DFT results

formula	case	functional	remark	result
Mo(PF3)3(a) → Mo(PF3)2(a) + PF3(a) at the Si-terminated Mo5Si3(110) surface	-	optB88-vdW//rev-vdW-DF2	this method puts whole depositions too far uphill	reaction energy E_rxn, non-interacting separate adsorbates 0.17 eV
the reaction Al(N(CH3)2)(Me-amd)* → Al(Me-amd)* + N(CH3)2* on Al/Cu-terminated θ-CuAl2(101)	Me-amd: N,N'-dimethylacetamidinate	rev-vdW-DF2	this method puts whole depositions too far uphill	reaction energy E_rxn, non-interacting separate adsorbates 0.18 eV
reaction Pt(CH3)2(CO)2* + H* → Pt(CH3)(CO)2* + CH4* on the Pt(111) surface	-	rev-vdW-DF2	this method puts whole depositions too far uphill; a ligand is bound by another atom than usual	reaction energy E_rxn, non-interacting separate adsorbates -0.14 eV
Co(tmeda)Cl2* + SiI3* -> Co(tmeda)Cl* + SiClI3* on the Si-terminated (111) surface of CoSi2	tmeda: tetramethylethylenediamine	rev-vdW-DF2	this method puts whole depositions too far uphill	reaction energy E_rxn, non-interacting separate adsorbates 0.44 eV
HfF4(100)	ligand transfer F* + CH3COOH → CH3COO* + HF, which hands CH3COO to a top Hf atom (originally bonded to 6 F), 1.52 nm² cell	rev-vdW-DF2//r²SCAN+rVV10	not checked against measurements; the product has a lower form	ΔE_rxn (separated reactants → separated products) -0.08 eV; E_des of the gaseous product 0.63 eV
reaction Ti(CH3NCH2)(N(CH3)2)2(Cp)* → Ti(N(CH3)2)2(Cp)* + CH3NCH2* on Si/Ti-terminated C54-TiSi2(131) (axes a < b < c)	-	r²SCAN+rVV10//rev-vdW-DF2	this method puts whole depositions too far uphill; a bond is so stretched that an adsorbate may be little more than its pieces	reaction energy E_rxn, non-interacting separate adsorbates -1.89 eV
reaction H2O2* → 2 OH* on Rh(111) precovered with 2.5 Me-amd per nm²	1.57 nm² cell, Me-amd: N,N'-dimethylacetamidinate	r²SCAN+rVV10//rev-vdW-DF2	not checked against measurements; the slab's lower magnetic state isn't used	reaction energy E_rxn, non-interacting separate adsorbates -3.04 eV
the reaction CH3C(C)NCCH2* → CH3CC* + CH2CN* on Al/Cu-terminated η2-CuAl(001) (axes b < c < a)	-	rev-vdW-DF2	not checked against measurements	reaction energy E_rxn, non-interacting separate adsorbates 0.11 eV
hydroxylated α-Al2O3(0001) surface (15.3 bridging OH nm⁻²)	reaction O-H* + AlMe3 → O-AlMe2* + CH4 (first ligand exchange), 1.37 nm² simulation cell	RPBE//r²SCAN+rVV10	not checked against measurements	reaction energy at the most stable site found, from separated reactants to separated products -1.72 eV
elementary step Al(CH3)2* + RuCl4* → Al(CH3)2Cl* + RuCl3* on Al/Ru-terminated RuAl(110)	-	rev-vdW-DF2	this method puts whole depositions too far uphill	reaction energy E_rxn, non-interacting separate adsorbates 0.39 eV
InF3 (01-12)	ligand transfer F* + Ga(NMe2)3 → NMe2* + GaF(NMe2)2, which hands NMe2 to a top In atom (originally bonded to 6 F), in-plane supercell area: 1.17 nm2	ωB97M-V//r²SCAN+rVV10	not checked against measurements	ΔE (separated reactants → separated products, most stable surface structure found) -0.44 eV
amorphous Si3N4 with 4.3 NH2 and 4.3 NH per nm²	etch step (*N)2(*NH)Si(NH2) + HF(g) + H2O(g) → (*N)2(*NH)SiF + H2O(g) + NH3(g) (HF replacing NH2, with H2O as the proton's relay), at the Si that starts bonded to N at 1.71, N at 1.71, N at 1.81 and N at 1.85 Å, whose 1.71 Å bond breaks, 1.16 nm² cell	rev-vdW-DF2//r²SCAN+rVV10	not checked against measurements; its edge-sharing tetrahedra may be unusually reactive; one patch of a glass that a learned potential made; one site of one small amorphous model; the surface is metastable, as it has a lower form	ΔE (separated reactants → separated products) -0.92 eV; adsorbed product complex energy with respect to the isolated reactants -1.88 eV; energy required to desorb both gaseous products 0.96 eV
elementary step *MoOCl4 → *MoCl4 + *O on tetragonal-phase MoSi2(110) with mixed Mo/Si termination	-	rev-vdW-DF2	this method puts whole depositions too far uphill	reaction energy E_rxn, non-interacting separate adsorbates -0.81 eV
(101)-oriented alpha-cristobalite SiO2 with a silanol number of 4.9 OH/nm2 (all single silanols)	reaction In-O-H* + ZnEt2 → In-O-ZnEt* + C2H6 (next cycle's ligand exchange; following O-H* + InMe3 → O-InMe2* + CH4 and then O-InMe2* + H2O → O-InMe(OH)* + CH4 and then O-InMe(OH)* + H2O → O-In(OH)2* + CH4; the grafted In is bonded to one O and one OH of the surface), computational cell spanning 1.63 nm^2	rev-vdW-DF2//r²SCAN+rVV10	not checked against measurements; other bonds change too; the starting surface has a lower form	ΔE_rxn (separated reactants → separated products) -1.28 eV; reaction energy ΔE from non-interacting reactants to adsorbed products, desorption not included -1.46 eV; gaseous product desorption energy 0.18 eV
Si2Cl6* scission to SiCl2SiCl3* + Cl* on Si-terminated ZrSi2 (021) (axis convention c < a < b)	-	optB88-vdW//rev-vdW-DF2	not checked against measurements; an adsorbed state has a lower form, perhaps behind a barrier	reaction energy E_rxn, non-interacting separate adsorbates -1.56 eV
the reaction Si2H6* → 2 SiH3* on Si-terminated Mo3Si(110) precovered with 8.9 Si per nm²	1.35 nm² cell	rev-vdW-DF2	not checked against measurements	reaction energy E_rxn, non-interacting separate adsorbates -1.13 eV
Ta(110) at a terrace loading of 0.8 Cl/nm²	etch step *Ta + *Cl → TaCl(g) (the Ta is an adatom, and takes Cl from the terrace), in-plane supercell area: 1.23 nm2	rev-vdW-DF2//r²SCAN+rVV10	not checked against measurements; its electronic state is in doubt; the open-shell product is less sure	net reaction energy after product desorption 7.04 eV; E_des of the gaseous product 6.59 eV; product desorption energy from the most stable adsorption geometry found 6.61 eV
CCHCC(O)CH2CH2CC* fragmentation step giving CH2C(O)CCHC* + CH2CC* on an Ir(100) slab	-	optB88-vdW//rev-vdW-DF2	not checked against measurements	reaction energy E_rxn, non-interacting separate adsorbates -0.17 eV
the reaction Al(CH3CH(CH2)CH3)2Cl* → Al(CH3CH(CH2)CH3)2* + Cl* on Al-terminated Ni2Al3(10-11)	-	RPBE//rev-vdW-DF2	this method puts whole depositions too far uphill	reaction energy E_rxn, non-interacting separate adsorbates -0.34 eV
otherwise H-covered Ge(001) with a (2×1) reconstruction	reaction C3H7* → H* + C3H6(g) (β-hydride elimination; the group's β H atom goes to the Ge atom that bore the alkyl) at the two atoms of one dimer (Ge-C3H7 and Ge-H), 2.56 nm² simulation cell	HSE06-D3(BJ)//r²SCAN+rVV10 with a ωB97M-V cluster correction	not checked against measurements	reaction energy including product desorption 1.48 eV; reaction energy, final state = products on the surface before desorption 1.18 eV; product desorption energy 0.30 eV
dissociation of adsorbed HfHCl2 into adsorbed HfHCl and Cl on the Hf/N-terminated HfN(100) surface	-	r²SCAN+rVV10//rev-vdW-DF2	this method puts whole depositions too far uphill	reaction energy E_rxn, non-interacting separate adsorbates 0.24 eV
step NO* → N* + O* on HfSi(210) (Si termination, axes b < c < a)	-	optB88-vdW//rev-vdW-DF2	not checked against measurements	reaction energy E_rxn, non-interacting separate adsorbates -3.19 eV
bare (010) surface of β-Ga2O3	etch step (*F)(*O)2(*OH)GaF2 → the surface without it + GaF3(g) (GaF3 leaving; once the site has reacted with 3 HF), lateral cell size: 1.37 nm²	r²SCAN+rVV10	not checked against measurements; other bonds change too; the surface is metastable, as it has a lower form	ΔE_r (final state: separated products) 4.09 eV; desorption energy of the gas-phase product 3.26 eV
vitreous MgSiO3	reaction Mg-O + NH3 → Mg-NH2 + H-O of one molecule with one Mg-O bond, one site picked for a low TS, d(Mg–O) = 1.97 Å, CN(attacked Mg) = 4 O, CN(leaving O) = 1 Si + 2 Mg, angles to the bond at O = 91°, 141°	r²SCAN on r²SCAN+rVV10 geometries	the same calculation in r2SCAN+rVV10 missed its lab check on reaction energies; a learned potential made the glass; other bonds change too; the search is unsure in glasses with a metal; the attacked bond doesn't fully break	energy change on reaction, starting from the free gas and the gas-free glass (negative when favoured) 0.03 eV